Simulation summary

At the HISS level, a gold–lithium defect pair (Au(Si)–Li(i)) in silicon-I (total magnetization (μB): 3 for q = +1, 2 for q = 0) (remark: the spin is unsure; this method missed its lab check) shows a transition level ε(1+/0) measured from the VBM of 0.39 eV and a transition level ε(1+/0) measured down from the CBM of 1.03 eV.
At the rev-vdW-DF2 level, the band of the skeletal bend at CH bonded to two C (mixed with the bend of CH bonded to two C; the higher in wavenumber of 2 such; one mode per cell) at the reacting site after the step RuCp2 → Ru(C5H5)* + C5H5* on bare Al(111) (1.1 nm² cell) (remark: such values missed their lab check in r2SCAN+rVV10; the product may have lower forms) shows a harmonic vibrational frequency of 809 cm-1.
At the HSE level, a zirconium atom occupying a gallium lattice site (ZrGa) in zinc-blende gallium(III) phosphide (charge -1, spin 1, about Td symmetry, nucleus: P with 4 Ga at 2.35 to 2.36 Å, 9.74 Å from the atom with the most spin, mean of 12 alike) (remark: the isotropic part lacks core polarization) shows a weakest principal phosphorus-31 hyperfine coupling of 2.09 MHz, a ³¹P hyperfine parameter Ayy (principal value of intermediate magnitude) of 2.12 MHz and a strongest principal phosphorus-31 hyperfine coupling of 2.48 MHz.
At the GGA-PBEsol level, a cluster of 2 Ru atoms on α-cristobalite SiO2(101) terminated by 2.4 OSi(CH3)3 and 2.4 OH groups per square nanometer (lowest-lying isomer found, unreacted with the support) (remark: the same calculation in r2SCAN+rVV10 missed its lab check; may include a change of the surface itself; an atom lies within the surface; rests on an intact structure that is metastable against reacting with the surface; the flat form isn't level) shows a cluster binding energy per atom vs. separated adatoms on the surface (positive = bound) of 1.00 eV, a dissociation energy for loss of one atom as an isolated adatom of 2.00 eV, a ΔE per atom relative to bulk metal of 5.05 eV and a binding energy per atom relative to free atoms (positive = bound) of 2.72 eV.
At the GGA-PBEsol level, an interstitial zinc atom (Zn(i)) in theta-aluminum oxide (in the lowest-energy configuration along its migration path) (remark: not checked against measurements) shows a trace of the relaxation volume tensor for q = +2, EF at the VBM of 13.6 Å^3 and a ΔV_rel (q = +2, EF = EC) of 28.0 Å^3.
At the r²SCAN level, an O atom (bonded to 3 Ga; 2.91 Å from the defect) at an O vacancy holding two H (charge +2; as one H on metal and a hydroxyl; the missing O was bonded to 3 Ga; nearest metals Ga at 1.9 Å, Ga at 1.9 Å, Ga at 3.1 Å, Ga at 3.8 Å and Ga at 3.9 Å) in amorphous ternary oxide containing indium and gallium in a mole ratio of 1 to 5 (remark: not checked against measurements; a learned potential made the glass; without the cell's charged background, about 0.2 eV higher per unit of positive charge; with the core hole its sign may differ) shows a ΔEB(O 1s, initial state) with respect to the pristine-film O average of 0.30 eV and a defect-induced initial-state shift in the O 1s binding energy of the same atom of 0.29 eV.
At the r2SCAN with HSE06 band edges level, an arsenic atom occupying a nitrogen lattice site (AsN) in Al7BN8 (Cm) (ordered alloy, 2a site coordinated by 1 B and 3 Al at an average distance of 1.83 Å, under the growth conditions most favorable for this defect, Δμ_As = 0 eV and Δμ_N = -2.01 eV relative to the elemental phases) (remark: the host itself is unstable; the chemical potentials are unsure; not converged with the cell's size; not checked against measurements) shows a ΔEf(q = +2) with the Fermi energy at the VBM of 0.55 eV, a ΔEf(q = +1) with the Fermi energy at the VBM of 1.97 eV, a ΔEf(q = 0) with the Fermi energy at the VBM of 3.40 eV and a ΔHf (EF = E_VBM + Eg/2) of 3.40 eV.
According to DD-r2SCAN, an antimony atom occupying a zirconium lattice site (SbZr) in baddeleyite (zirconium dioxide) (total magnetization (μB): 1 for q = 0, 0 for q = -1) (remark: one charge is never the lowest (negative U)) has a ΔQ (0/-1) of 2.39 amu^½ Å and a largest single-atom relaxation between charge states 0 and -1 of 0.20 angstrom.
According to HSE, a fluorine–yttrium defect pair (FO–YHf) in monoclinic hafnia (charge -1, spin 1/2, on the O site with 3 Hf at a mean 2.08 Å, about C1 symmetry, nucleus: Y with 6 O at 2.15 to 2.33 Å and 1 F at 2.24 Å, part of the defect, 4.22 Å from the atom with the most spin) has a net spin within the atom's Voronoi cell of 0.000 electrons.
At the rev-vdW-DF2 level, the transition state for diffusion of N into the Al-terminated NiAl(100) surface (the most weakly bound atom of an adsorbed layer of 10.6 N atoms/nm² (7 per cell), with the others left on the surface, between its most stable site on the surface and that up to 2.15 Å deep) shows a lower of the two N vibrational frequencies perpendicular to the path (host atoms fixed) of 465 cm-1 and a frequency ν of the stiffer of the two N vibrations perpendicular to the diffusion path, host held fixed of 758 cm-1.
At the DD-PBE0 on HSE06 geometries level, Be on Ga's site next to interstitial H in beta-Ga2O3 (C2/m) (charge +1, spin 1/2, on the Ga site with 4 O at a mean 1.84 Å, about C1 symmetry, nucleus: O with 1 Be at 1.73 Å and 2 Ga at 1.93 to 2.11 Å, with the most spin) shows a ¹⁷O isotropic hyperfine coupling constant of -69.2 MHz, an anisotropic ¹⁷O hyperfine coupling constant b (A∥ = a + 2b) of -116 MHz, an electric quadrupole interaction constant eQV_zz/h of O-17 of -10.2 MHz and a net spin within the atom's Voronoi cell of 0.747 electrons.
According to G0W0@ωB97X-D3(BJ)//ωB97X-D3(BJ), gaseous SnH3Et (name: ethyltrihydridotin) (remark: not checked against measurements) has an ionisation energy of occupied level 2, counted from the highest, degenerate levels grouped of 11.5 eV, an ionisation energy of occupied level 3, counted from the highest, degenerate levels grouped of 12.9 eV, an ionisation energy of occupied level 4, counted from the highest, degenerate levels grouped of 13.3 eV, an ionisation energy of occupied level 5, counted from the highest, degenerate levels grouped of 14.6 eV, an ionisation energy of occupied level 6, counted from the highest, degenerate levels grouped of 15.5 eV and an ionisation energy of occupied level 7, counted from the highest, degenerate levels grouped of 16.8 eV.
At the LAK on r2SCAN geometries level, an In atom (bonded to 6 O at 2.09 to 2.45 Å) in amorphous ternary oxide containing indium and zinc in a mole ratio of 5 to 1 (pristine structure from quench run 6) (remark: such values missed their lab check, which had only other elements; a learned potential made the glass) shows a ¹¹⁵In NQCC (C_Q) of 241 MHz.
At the rev-vdW-DF2 level, the reaction SiH2Cl2* → SiHCl2* + H* on Ru/Si-terminated CsCl-type RuSi(110) precovered with 16.5 Ru per nm² (0.97 nm² cell) (remark: this method missed its lab check on clean surfaces' barriers; the surface itself rearranges; the program warned about an electronic state; no saddle was found on the path; it binds differently on the clean surface; further bonds break past the saddle) shows a shift in the gas-referenced energy maximum of the proposed path relative to the clean surface of 0.74 eV.
According to r2SCAN on HSE06 geometries, a chromium atom occupying a magnesium lattice site (CrMg) in MgO (magnesia) (Fm-3m) (charge +1, spin 3/2, about Oh symmetry, nucleus: Cr with 6 O at 2.02 Å, part of the defect and with the most spin) (remark: transition-metal guests' couplings missed their lab check; the orbital term is left out, and may be large; in a test radical the isotropic part was over 25% off the all-electron value) has a ⁵³Cr isotropic hyperfine parameter a of 27.4 MHz and a chromium-53 anisotropic hyperfine coupling T (A∥ = a_iso + 2T) of 0.00 MHz.
According to transition-state theory with Eckart tunneling on r2SCAN-D4//ωB97X-D3(BJ), SnCl2 + PH3 → Sn(PH2)Cl + HCl (gas-phase protonolysis) (remark: the same calculation in ωB97M-V missed its lab check on rates) has a decadic logarithm of the reaction rate constant in cm³ per molecule per second at 100 °C in the high-pressure limit of -22.5, a decadic logarithm of the reaction rate constant in cm³ per molecule per second at 200 °C in the high-pressure limit of -20.4, a decadic logarithm of the reaction rate constant in cm³ per molecule per second at 300 °C in the high-pressure limit of -19.1 and a decadic logarithm of the reaction rate constant in cm³ per molecule per second at 400 °C in the high-pressure limit of -18.1.